First-principles data

Ga dangling bond with three N back-bonds plus an added F atom near the interface between Si3N4 and GaN(1-100), d_int = 0.6 Å (in GaN, from interface #1) by hybrid DFT (HSE06) (remark: one site in one model; the passivant also bonds to other atoms) → net spin moment (charge state 0) 0.00 μB, length of the F atom's shortest bond, to Ga (charge state 0) 1.846 Å, intrinsic atomic orbital (IAO) charge of the F atom (charge state 0) -0.49 e
H interstitial near the interface of SiO2 on the (0001) and (000-1) faces of 4H-SiC, model 3, Si-face (0001) 4H-SiC/a-SiO2 interface 1, 1.2 Å on the SiO2 side, bonded to 1 C in the +1 state and to 1 Si in the -1 state by hybrid DFT (HSE06) (remark: one site in one model) → net spin moment (charge state +1) 0.00 μB, length of the H atom's shortest bond, to C (charge state +1) 1.100 Å, intrinsic atomic orbital (IAO) charge of the H atom (charge state +1) 0.17 e
interstitial oxygen near the interface between HfSiO4 and Si(001), 0.5 Å into the Si from interface 2 (lower Si(001) face against HfSiO4), q=+2 bonding 3 Si, q=-2 bonding 2 Si by hybrid DFT (HSE06) (remark: one site in one model) → net spin moment (charge state 0) 0.00 μB, length of the O atom's shortest bond, to Si (charge state 0) 1.639 Å, intrinsic atomic orbital (IAO) charge of the O atom (charge state 0) -0.89 e